Calculated properties

rhombohedral TaSiC2 (space group R3m, #160); DFT (PBE) (remark: without LO-TO splitting); maximum zone-center phonon frequency (no LO-TO splitting) 708 cm-1
orthorhombic MgGa2As2 (space group Cmmm, #65); PET-OMat-S (machine-learned potential) (remark: doubtful: it relaxed to a cell whose proportions differ from the given one's by over 8%); average volume per atom 21.2 A^3/atom
monoclinic Nb6AsP5 (space group C2, #5), uniaxial [100] strain of +3%, laterally clamped; CHGNet 0.3.0 (machine-learned potential); strain energy E_s 11.43 meV per atom; uniaxial stress σ (positive in tension) 6.827 GPa
2H-CuAlO2, ε_[0001] = -4.5%, uniaxial; rigid-ion Morse (force field); strain energy E_s 54.30 meV per atom; uniaxial stress σ (positive in tension) -40.84 GPa